MACE-MPA-0 (machine-learned potential) gives In2GaAl2As5 (Cm) (remark: without LO-TO splitting) a highest-frequency Γ mode without LO–TO splitting of 334 cm^-1.
DFT-LDA predicts that Zn3Cd2S4Se (Cm, no. 8) (remark: doubtful: it includes the strain energy of another functional's geometry) has an E_f of -0.7 eV/atom.
DFT (PBEsol) predicts that a neutral Si vacancy in IrCoGeSi (P21) (32-atom cell) has an average nearest-neighbor outward relaxation at the defect site of 0.037 angstrom and a maximum host-atom displacement of 0.207 angstrom.
DFT (PBE) predicts that substitutional phosphorus on the sulfur site (P_S) (next to 1 Nb and 2 W) in a sheet of NbWS4 (4.17% P doping) (remark: doubtful) has a work function of 5.8 eV.
DFT (r2SCAN) predicts that a Sc2Ta2GaAs(110) slab (F222, no. 22) (d_slab = 4.5 Å) has a specific surface energy of 1.7 J/m2.
DFT (r2SCAN) gives a neutral vacant tellurium site (Va_Te) in wurtzite HgTe (Hg-rich limit, 36-atom supercell) a ΔEf of 1.7 eV.
TPSS gives a HgGeNAs(11-20) slab (P3m1, no. 156) (d_slab = 7.7 Å) an EA of 4.2 eV.
DFT (PBEsol) predicts that substitutional sodium on the magnesium site (Na_Mg) in MgZnSnSe4 (I-4, no. 82) (site fraction 1/5) has a unit-cell parameter a of 5.838 angstrom, a length of lattice vector c of 10.98 angstrom, a mean distance between the dopant and its 4 nearest neighbours of 2.779 angstrom and a relative change in volume per atom of 1.069 %.
DFT (PBE) gives a B32 NaTl(001) slab (d_slab = 13.4 Å) a specific surface energy of 0.3 J/m2.
DFT (PBEsol) predicts that Li3Cl2Br (Immm, no. 71) has a mean high-frequency relative permittivity of 3.244 and a long-wavelength refractive index n∞ averaged over polarisation directions of 1.801.
DFT (r2SCAN) gives half-Heusler ScPdSb a volume of 21 A^3/atom.
DFT (PBE) gives substitutional manganese on the iron site (Mn_Fe) in FeCo3B2 (Fmm2, no. 42) (site fraction 1/6) a D(E) averaged from about 0.4 eV below to about 0.4 eV above EF of 0.900 states/eV per atom, a spin polarisation in the vicinity of the Fermi level of -42.79 %, a total spin moment per cell of 32.54 μB and a highest spin magnetic moment among all atomic sites of 2.272 μB.